{"compound": "3C-SiC", "space_group": "F-43m", "system": "Pd on Si's site", "method": "r²SCAN, against HSE06's band edges", "donor ionisation energy (EC − ED) [eV]": 0.99, "acceptor energy level EA measured from the top of the valence band [eV]": 1.76, "depth of the deepest CTL from the closest band edge [eV]": 0.99}
{"compound": "Ruddlesden-Popper Ba2ZrO4", "space_group": "I4/mmm", "system": "interstitial Ni", "method": "r²SCAN, against HSE06's band edges", "donor ionisation energy (EC − ED) [eV]": 1.35, "depth of the deepest CTL from the closest band edge [eV]": 1.80}